DFT results

SrSnTeO6 in P312, (11-20) surface, 10.7 Å film by HSE06 => electron affinity (EA) 4.4 eV
CrBr2 in P42/mnm, (001) surface plane, slab thickness = 7.5 Å by HSE06 => electron affinity (EA) 4.6 eV
Ba3Se2Po in P-3m1, (10-10) surface, 4.1 Å film by r2SCAN+D3(BJ)-ATM => electron affinity (EA) 2.1 eV
PtSSe in Pm, sheet, 2 layers by PBEsol => electron affinity (EA) 4.7 eV
NaLiSeO4 in I-4, (100) surface plane, slab thickness = 7.9 Å by r2SCAN => electron affinity (EA) 3.2 eV
GaSBr in Pmn21, two-dimensional structure, 3 layers thick by SCAN => electron affinity (EA) 4.2 eV
LiAlP2S6, selenium at the phosphorus position in a sheet, 1 in every 8 substituted by HSE06 (remark: doubtful) => electron affinity (EA) 4.7 eV
GaO in Immm, (010) surface plane, slab thickness = 9.9 Å by HSE06 => electron affinity (EA) 2.7 eV
Zr2TiPdTe8, two-dimensional structure by OFR2 => electron affinity (EA) 4.7 eV
InAl3AsSb3 in Cm, (010) surface plane, slab thickness = 4.3 Å by r2SCAN => electron affinity (EA) 3.6 eV
Na3LiWO5 in P-1, (110) surface plane, slab thickness = 8.7 Å by N12-SX => electron affinity (EA) 1.0 eV
KAsF6 in C2/m, (001) surface plane, slab thickness = 12.6 Å by PBEsol => electron affinity (EA) 4.2 eV